Simulation summary

Task: estimate the r²SCAN result for the copper magnesium tin selenide Cu$_2$MgSnSe$_4$ (I$\bar{4}$, #82).
Answer: calculated bandgap energy 0.3 eV

Q: What does r2SCAN+rVV10 give for In2SeS (P3m1)?
A: The volume is 32 Å^3/atom.

Task: estimate the r²SCAN result for the iron cobalt boride FeCo$_3$B$_4$ (Pm, #6).
Answer: volume 8 Å^3/atom

Q: What does r²SCAN give for W17InAs2 (I4mm)?
A: The theoretical density is 16.61 g/cm3, the signed distance to the hull of all other phases (positive above) is 75 meV/atom, the cohesive energy per atom is 7.15 eV per atom and the DOS at the Fermi level is 0.45 per eV per atom.

Task: estimate the a learned potential, on slabs that it relaxed and DFT didn't result for the tantalum sulfide TaS (P$\bar{6}$m2, #187) (face: (0 0 1)).
Answer: ⟨γ⟩_Wulff (MLIP-relaxed slabs, not DFT-relaxed) 1.06 J m⁻², percentage area of the dominant form in the equilibrium habit, from slabs optimised with a machine-learned interatomic potential and not DFT 73 %, flatness of the Wulff polyhedron based on surface slabs relaxed only with a machine-learned force field 1.02, elongation of the equilibrium crystal shape from slabs relaxed with a machine-learned potential rather than DFT 1, Wulff particle sphericity Ψ (surface slabs relaxed by a machine-learning force field, not DFT) 0.93 and proportion of the equilibrium habit covered by {001} faces, based on MLP-relaxed slabs without DFT re-relaxation 26 %

Q: What does r²SCAN give for the lanthanum nickel antimonide LaNiSb (P6$_3$/mmc, #194)?
A: The calculated bandgap energy is 0.0 eV.

Task: estimate the r²SCAN result for spinel CdSc$_2$Se$_4$ (100).
Answer: surface energy σ 0.6 J m⁻²

Q: What does r²SCAN give for Sc6Al2O (Fm-3m)?
A: The volume is 19 Å^3/atom.

Q: What does r2SCAN+rVV10 give for Li$_2$ZnSiTe$_2$Se$_2$ (Pc, #7)?
A: The volume is 25 Å^3/atom.

Task: estimate the r²SCAN result for the zinc zirconium niobium nitride Zn$_{19}$Zr$_{19}$NbN$_{40}$ (Cm, #8).
Answer: K$_0$ 183 GPa

Task: estimate the r²SCAN result for Li$_3$SbO$_4$ (P2/c, #13).
Answer: optical dielectric constant calculated with r2SCAN 3.28

Task: estimate the r²SCAN result for the Ta-Zn compound Ta$_4$Zn (P2$_1$/m, #11).
Answer: theoretical density 15.14 g/cm3, signed distance to the hull of all other phases (positive above) 94 meV/atom, cohesive energy per atom 6.63 eV per atom and DOS at the Fermi level 0.92 per eV per atom

Q: What does r2SCAN+rVV10 give for the lead bismuth telluride PbBiTe$_3$ (R3m, #160)?
A: The magnetic moment is 0.0 μB/atom.

Task: estimate the r²SCAN result for Sr$_2$La$_2$Sc$_2$O$_7$S (Cmmm, #65).
Answer: magnetic moment 0.0 μB/atom

Task: estimate the HSE result for AlVO3 (R-3).
Answer: calculated min. direct gap 3.20 eV and theoretical density 4.51 g/cm3

Task: estimate the GGA-PBEsol result for the (201) surface of lanthanum niobium oxide LaNb$_3$O$_9$ (Pmma, #51) (remark: perhaps lowered by a distortion).
Answer: surface energy σ 1.0 J m⁻²

Q: What does r2SCAN+rVV10 give for Cs2InBTe5 (P1)?
A: The volume is 39 Å^3/atom.

Task: estimate the r²SCAN result for Ti2W (P-3m1).
Answer: enthalpy of formation 0.0 eV per atom

Task: estimate the r²SCAN result for the (10-10) surface of LiLa3SiS7 (P63).
Answer: ionisation energy 5.6 eV

Q: What does r²SCAN give for 2H-WTe$_2$ (P6$_3$/mmc, #194)?
A: The calculated bandgap energy is 1.0 eV.
In the lab, WTe2 (1T') shows a band gap of 0.06 eV (monolayer, film, epitaxial, approximate, spin-orbit gap, STS and ARPES).

Task: estimate the r2SCAN+rVV10 result for the Cs-Pt-In compound Cs$_2$Pt$_3$In$_5$ (R$\bar{3}$m, #166).
Answer: volume 29 Å^3/atom

Task: estimate the BEEF-vdW against the same mixture relaxed again result for the lithium iron aluminum oxide Li$_3$FeAl$_2$O$_6$ (I$\bar{4}$2d, #122) (compare: mixture).
Answer: BEEF-vdW decomposition energy ΔE$_d$ (compound minus competing-phase mixture) -12 meV/atom

Q: What does r²SCAN give for the (001) surface of nickel bismuth sulfide Ni$_{26}$Bi$_{15}$S$_{16}$ (P1, #1) (remark: on the NiS2 side of (001), next to Ni)?
A: The r2SCAN H$_2$* dissociation barrier is 0.04 eV, the r2SCAN dissociative adsorption energy of H$_2$ (adjacent fragments) is -0.68 eV and the r2SCAN transition-state energy for H$_2$ dissociation is -0.54 eV.

Q: What does r2SCAN+rVV10 give for the potassium tin oxide K$_2$Sn$_2$O$_3$ (C2/m, #12)?
A: The K$_0$ is 31 GPa.

Q: What does HSE give for Zr$_4$NbMo$_{12}$SbO$_{48}$ (P31m, #157)?
A: The calculated bandgap energy is 2.6 eV.

Task: estimate the r²SCAN result for TlHfO(AsO4) (Pna21).
Answer: K$_0$ 70 GPa

Q: What does r²SCAN give for Sr$_4$Ca$_6$(O$_2$)(PO$_4$)$_6$ (P$\bar{1}$, #2)?
A: The enthalpy of formation is -3.1 eV per atom.

Q: What does GGA-PBEsol give for the molybdenum silicide Mo$_2$Si (P4/nmm, #129)?
A: The magnetic moment is 0.0 μB/atom.

Q: What does r²SCAN give for the (311) surface of Pd-Ta-Ga compound Pd$_2$TaGa (Fm$\bar{3}$m, #225) (remark: perhaps lowered by a distortion)?
A: The surface energy σ is 1.7 J m⁻².

Q: What does r²SCAN give for the potassium titanium ruthenium oxide KTiRu$_2$O$_6$ (Cmcm, #63)?
A: The modulus of elasticity in shear is 30 GPa and the Young's modulus (Y) is 77 GPa.

Q: What does r²SCAN give for SrBAsO$_5$ (P3$_1$, #144)?
A: The volume is 12 Å^3/atom.

Task: estimate the r2SCAN+rVV10 result for ZnBeS2 (Pna21).
Answer: K$_0$ 89 GPa